{"formula": "an intermediate of the gas-phase ligand exchange ReF6 + BH3 → ReHF5 + BH2F", "case": "doublet, with both the old and the new bonds", "xc": "ωB97X-D3(BJ)", "Re–F distance (bond broken in the reaction) [Å]": 2.11, "MBO(Re–F) for the bond broken during the reaction": 0.41, "B–H distance (bond broken in the reaction) [Å]": 1.37, "MBO(B–H) for the bond broken during the reaction": 0.39, "Re–H distance (bond formed in the reaction) [Å]": 1.76, "MBO of the Re–H bond that forms in the reaction": 0.56}
{"formula": "the gas-phase ligand exchange ReF6 + AlCl3 → ReClF5 + AlCl2F", "xc": "ωB97X-D3(BJ)", "reacting Re-F bond length in reactant 1 [Å]": 1.82, "Mayer bond order (MBO) of the reactive Re–F bond in the first reactant": 1.07, "Hirshfeld charge of Re in the first reactant [e]": 0.92, "reacting Al-Cl bond distance in reactant 2 [Å]": 2.07, "BO_Mayer(Al–Cl) of the reacting bond in reactant 2": 1.27, "Hirshfeld charge of the aluminum atom in the second reactant [e]": 0.54}